Computed values

With HSE06 ΔSCF on r²SCAN geometries, we obtain for a vacancy–Al defect pair ($\mathrm{V_{In}}$–$\mathrm{Al_{Ga}}$) in ZnGaInO$_{4}$ (P2/m) (Ga and Zn ordered in rows, charge -3, on the In site with 6 O at 2.15 to 2.21 Å, atom: In with 6 O at 2.06 to 2.34 Å, 3.2 Å from the defect) (remark: such values missed their lab check, which had only other elements) a ΔE$_{B}$(In 3d) relative to the same site in the perfect lattice of -1.23 eV and an In 3d core-level binding energy shift relative to the average over In sites in the perfect crystal of -1.26 eV.